Calculated properties

monoclinic Ga7PAs4Sb2 (space group Cm), neutral arsenic antisite on the gallium site (site 5 of 7), 42-atom cell
functional: HSE03
net spin magnetization integrated over the cell: 0.007 μ_B
maximum local spin moment: 0.000 μ_B

trigonal YSc2N3 (space group P-3m1), carbon on the nitrogen site (site 3 of 3), 5.56% C
functional: PW91
remark: doubtful
net spin magnetization integrated over the cell: 0.001 μ_B
maximum local spin moment: 0.000 μ_B

hafnium disulfide (HfS2), antimony on the sulfur site in a sheet, 4.17% Sb
functional: DFT (PBE)
remark: doubtful
net spin magnetization integrated over the cell: 1 μ_B
maximum local spin moment: 0.221 μ_B

monoclinic GeSi2N4 (space group Pm), neutral germanium vacancy (site 1 of 2), 28-atom cell
functional: DFT (PBEsol)
net spin magnetization integrated over the cell: 3.999 μ_B

trigonal ordered W0.5Mo0.5S1.5Se0.5 (space group P3m1), bismuth on the sulfur site (site 2 of 3), 8.33% Bi
functional: r2SCAN+rVV10
net spin magnetization integrated over the cell: 1 μ_B
maximum local spin moment: 0.229 μ_B

GeSi3O8 (space group Cmmm), neutral Si vacancy (site 2 of 2), 24-atom cell
functional: rSCAN
net spin magnetization integrated over the cell: 3.969 μ_B
maximum local spin moment: 0.415 μ_B

tetragonal ordered PbZr0.5Ti0.5O3 (space group I4mm), fluorine on the oxygen site (site 2 of 3), 16.7% F
functional: DFT-LDA
remark: doubtful: the moment doesn't fit the electron count, so bands are partly filled on this k-mesh
net spin magnetization integrated over the cell: 0.804 μ_B
maximum local spin moment: 0.682 μ_B

gallium(II) sulfide (GaS), arsenic on the sulfur site in a sheet, under +1.2% of biaxial strain in its plane, 12.5% As
functional: AM05
net spin magnetization integrated over the cell: 0.998 μ_B
maximum local spin moment: 0.392 μ_B

hexagonal ordered InSe0.5S0.5 (space group P-6m2), antimony on the selenium site, 12.5% Sb
functional: PBEsol+D3(BJ)
remark: doubtful
net spin magnetization integrated over the cell: 0.367 μ_B
maximum local spin moment: 0.085 μ_B

monoclinic ordered In0.6Al0.4As0.8Sb0.2 (space group Cm), silicon on the aluminum site (next to 4 As), 1 in 6
functional: DFT (PBE)
remark: doubtful
net spin magnetization integrated over the cell: 0.483 μ_B
maximum local spin moment: 0.062 μ_B

delafossite CuRhO2 (space group R-3m), Pd substituting for Rh, 14.3% Pd
functional: DFT (PBEsol)
remark: doubtful: the moment doesn't fit the electron count, so bands are partly filled on this k-mesh
net spin magnetization integrated over the cell: 0.811 μ_B
maximum local spin moment: 0.402 μ_B

wurtzite indium nitride (space group P6_3mc), germanium on the nitrogen site, 1 in 18
functional: r2SCAN+D3(BJ)-ATM
remark: doubtful
net spin magnetization integrated over the cell: 1.074 μ_B

trigonal HfSiC2 (space group P3m1), gallium on the silicon site (site 3 of 3), 1 in 9
functional: MS2
remark: doubtful: the moment doesn't fit the electron count, so bands are partly filled on this k-mesh
net spin magnetization integrated over the cell: 0.724 μ_B
maximum local spin moment: 0.061 μ_B

rock salt lead selenide (space group Fm-3m), neutral lead vacancy, 32-atom cell
functional: hybrid DFT (HSE06)
remark: doubtful: differences from other cells or methods may come from unequal k-meshes, smearings or other settings
net spin magnetization integrated over the cell: 2 μ_B
maximum local spin moment: 0.091 μ_B

β-Ge3N4 (space group P63/m), neutral Ge vacancy, 28-atom cell
functional: DFT (PBE)
net spin magnetization integrated over the cell: 4.001 μ_B
maximum local spin moment: 0.642 μ_B

trigonal ordered MoS1.25Se0.75 (space group P3m1), iron on the molybdenum site (site 1 of 4), 1 in 12
functional: PBE+D3(BJ)
net spin magnetization integrated over the cell: 1.998 μ_B
maximum local spin moment: 1.310 μ_B

tetragonal CaCrF4 (space group I4/mcm), neutral chromium vacancy, 24-atom cell
functional: DFT (r2SCAN)
net spin magnetization integrated over the cell: 10 μ_B
maximum local spin moment: 3.747 μ_B

trigonal ordered ZrS1.5Se0.5 (space group P3m1), arsenic on the sulfur site (site 1 of 3), 8.33% As
functional: PBE+D3(BJ)
remark: doubtful
net spin magnetization integrated over the cell: 0.210 μ_B
maximum local spin moment: 0.034 μ_B

monoclinic ordered Ga0.5Al0.5As0.75Sb0.25 (space group C2), silicon on the arsenic site (site 1 of 2), 1 in 12
functional: PBE+D3(BJ)
remark: doubtful
net spin magnetization integrated over the cell: 0.000 μ_B
maximum local spin moment: 0.000 μ_B

cubic BaSrMgTeO6 (space group F-43m), nitrogen on the oxygen site, 8.33% N
functional: DFT (PBEsol)
net spin magnetization integrated over the cell: 1 μ_B

monoclinic ordered Cd0.25Mg0.75F2 (space group C2/m), oxygen on the fluorine site (site 3 of 3), 6.25% O
functional: RPBE+D3
net spin magnetization integrated over the cell: 1 μ_B
maximum local spin moment: 0.519 μ_B

monoclinic ordered Zr0.5Ti0.5O2 (space group P2_1), niobium on the titanium site, 1 in 4
functional: DFT (PBE)
net spin magnetization integrated over the cell: 0.999 μ_B
maximum local spin moment: 0.299 μ_B

monoclinic ordered Mg0.4Zn0.6Te (space group Cm), bismuth on the zinc site (site 3 of 3), 1 in 9
functional: DFT-LDA
remark: doubtful
net spin magnetization integrated over the cell: 0.112 μ_B
maximum local spin moment: 0.070 μ_B

trigonal gallium arsenide (GaAs) (space group P3m1), neutral gallium vacancy, 36-atom cell
functional: hybrid DFT (HSE06)
net spin magnetization integrated over the cell: 1 μ_B
maximum local spin moment: 0.125 μ_B